LDA run on tetragonal (P42/nmc) HfO2 with Sc on 12.5% of the cation sites and Mo on 6.25% of the cation sites, stress-free, one quasi-random Hf26Sc4Mo2O64 cell (remark: not checked against measurements; the tetragonal cell is distorted, and is tetragonal only on average) finished: ε∞ (mean) = 5.40
PBEsol run on Al+W co-substituted HfO₂ with the tetragonal P42/nmc structure (cation-site fractions: 6.25% Al, 3.12% W), stress-free, one quasi-random Hf29Al2WO64 cell (remark: not checked against measurements; the tetragonal cell is distorted, and is tetragonal only on average) finished: ε∞ (mean) = 5.07
r²SCAN+rVV10 run on polar orthorhombic (Pca21) HfO₂ with Ca on 6.25% of the cation sites and Nb on 12.5% of the cation sites, stress-free, one quasi-random Hf26Nb4Ca2O64 cell (remark: not checked against measurements) finished: ε∞ (mean) = 4.90
r²SCAN+rVV10 run on Hf₀.₅Zr₀.₅O₂ in the tetragonal P42/nmc structure with Tb replacing 6.25% of the cations, charge-balanced by vacancies on 1.56% of the O sites, stress-free, one quasi-random Hf15Zr15Tb2O63 cell (remark: not checked against measurements) finished: ε∞ (mean) = 4.89
PBEsol run on cation–anion co-doped tetragonal ZrO₂ (P42/nmc) with Al on 6.25% of cation sites and Cl on 3.12% of anion sites, stress-free, one quasi-random Zr30Al2O62Cl2 cell (remark: not checked against measurements) finished: ε∞ (mean) = 5.46
PBEsol run on Sc+V co-substituted Hf₀.₅Zr₀.₅O₂ with the tetragonal P42/nmc structure (cation-site fractions: 9.38% Sc, 9.38% V), stress-free, one quasi-random Hf13Zr13Sc3V3O64 cell (remark: not checked against measurements; the tetragonal cell is distorted, and is tetragonal only on average) finished: ε∞ (mean) = 5.56
LDA run on HfO₂ in the tetragonal P42/nmc structure with Tm replacing 6.25% of the cations, charge-balanced by vacancies on 1.56% of the O sites, stress-free, one quasi-random Hf30Tm2O63 cell (remark: not checked against measurements) finished: ε∞ (mean) = 5.17
r²SCAN+rVV10 run on monoclinic (P21/c) Hf0.5Zr0.5O2 with Pr on 18.8% of the cation sites and compensating vacancies on 4.69% of the O sites, stress-free, one quasi-random Hf13Zr13Pr6O61 cell (remark: not checked against measurements) finished: ε∞ (mean) = 4.57
r²SCAN+rVV10 run on polar orthorhombic (Pca21) ZrO₂ with Mg on 6.25% of the cation sites and Nb on 12.5% of the cation sites, stress-free, one quasi-random Zr26Nb4Mg2O64 cell (remark: not checked against measurements) finished: ε∞ (mean) = 5.15
r²SCAN+rVV10 run on Tb-doped monoclinic HfO₂ (P21/c) with Tb on 6.25% of cation sites and charge-compensating vacancies on 1.56% of O sites, stress-free, one quasi-random Hf30Tb2O63 cell (remark: not checked against measurements) finished: ε∞ (mean) = 4.51
LDA run on polar orthorhombic (Pca21) HfO₂ with Ba on 3.12% of the cation sites and W on 3.12% of the cation sites, stress-free, one quasi-random Hf30BaWO64 cell (remark: not checked against measurements) finished: ε∞ (mean) = 5.26
r2SCAN run on polar orthorhombic (Pca21) HfO₂ with Ga on 9.38% of the cation sites and V on 9.38% of the cation sites, stress-free, one quasi-random Hf26Ga3V3O64 cell (remark: not checked against measurements) finished: ε∞ (mean) = 4.95
r²SCAN+rVV10 run on monoclinic (P21/c) HfO2 with La on 3.12% of the cation sites and P on 3.12% of the cation sites, stress-free, one quasi-random Hf30LaPO64 cell (remark: not checked against measurements) finished: ε∞ (mean) = 4.47
r²SCAN+rVV10 run on HfO₂:Sr,Ta (3.12 and 6.25 cat%, respectively) in the monoclinic P21/c phase, stress-free, one quasi-random Hf29Ta2SrO64 cell (remark: not checked against measurements) finished: ε∞ (mean) = 4.63
r²SCAN+rVV10 run on HfO₂:Y,H (P21/c monoclinic) with 3.12% cation-site Y and 1.56% anion-site H, stress-free, one quasi-random Hf31YO63H cell (remark: not checked against measurements) finished: ε∞ (mean) = 4.56
PBEsol run on ZrO₂:V,N (P21/c monoclinic) with 3.12% cation-site V and 1.56% anion-site N, stress-free, one quasi-random Zr31VO63N cell (remark: not checked against measurements) finished: ε∞ (mean) = 5.42
HSE06 run on Pca21 HfO₂ with Se replacing 1.56% of the anions, stress-free, Hf32O63Se cell (remark: not checked against measurements) finished: ε∞ (mean) = 4.53
LDA run on polar orthorhombic (Pca21) Hf₀.₅Zr₀.₅O₂ with Y on 12.5% of the cation sites and Mo on 6.25% of the cation sites, stress-free, one quasi-random Hf13Zr13Y4Mo2O64 cell (remark: not checked against measurements) finished: ε∞ (mean) = 5.48
r2SCAN run on Ge+Sn co-substituted ZrO₂ with the tetragonal P42/nmc structure (cation-site fractions: 6.25% Ge, 6.25% Sn), stress-free, one quasi-random Zr28Ge2Sn2O64 cell (remark: not checked against measurements; the cell is held, and may deform if free) finished: ε∞ (mean) = 4.95
r²SCAN+rVV10 run on K-doped monoclinic HfO₂ (P21/c) with K on 6.25% of cation sites and charge-compensating vacancies on 4.69% of O sites, stress-free, one quasi-random Hf30K2O61 cell (remark: not checked against measurements) finished: ε∞ (mean) = 4.43
r²SCAN+rVV10 run on Ba+Ta co-substituted Hf₀.₅Zr₀.₅O₂ with the tetragonal P42/nmc structure (cation-site fractions: 3.12% Ba, 6.25% Ta), stress-free, one quasi-random Zr15Hf14Ta2BaO64 cell (remark: not checked against measurements; the tetragonal cell is distorted, and is tetragonal only on average) finished: ε∞ (mean) = 4.90
PBEsol run on monoclinic (P21/c) HfO2 with Mg on 6.25% of the cation sites and Nb on 12.5% of the cation sites, stress-free, one quasi-random Hf26Nb4Mg2O64 cell (remark: not checked against measurements) finished: ε∞ (mean) = 5.12
LDA run on polar orthorhombic (Pca21) Hf0.5Zr0.5O2 with Tm on 6.25% of the cation sites and compensating vacancies on 1.56% of the O sites, stress-free, one quasi-random Hf15Zr15Tm2O63 cell (remark: not checked against measurements) finished: ε∞ (mean) = 5.25
r²SCAN+rVV10 run on HfO₂ in the tetragonal P42/nmc structure with Be replacing 3.12% of the cations, charge-balanced by vacancies on 1.56% of the O sites, clamped to the polar phase's (111) plane at -2% biaxial strain, in its own lowest orientation, one quasi-random Hf31BeO63 cell (remark: not checked against measurements; the tetragonal cell is distorted, and is tetragonal only on average) finished: ε∞ (mean) = 4.67